DFT results

According to DFT-PBEsol, B2 YRh in Pm-3m (-1.5% uniaxial strain along [001]) has a lowest zone-centre optic mode frequency (negative when imaginary) of 144.9 1/cm.
According to DFT-PBE, a sheet of ordered Sn0.5Ge0.5Se has a length of lattice vector a of 4.106 Å, a b lattice parameter of 4.430 Å, a ⟨d_NN⟩ of 2.625 Å and a vertical distance between the top and bottom atoms of 2.692 Å.
At the rev-vdW-DF2 level, W3MoS4Se4 in Pmm2, No. 25 (at a pressure of 1 GPa) shows a V/N of 18.8 Å^3/atom.
According to PET-OMAD-S (machine-learned potential), ordered Ti5Ge2.5Si0.5 in Amm2, No. 38 (ε_biax = +3% in the (100) plane, all other strains zero) has a strain-induced change in total energy of 28.88 meV per atom and a mean in-plane stress σ_∥ (positive = tensile) of 9.276 GPa.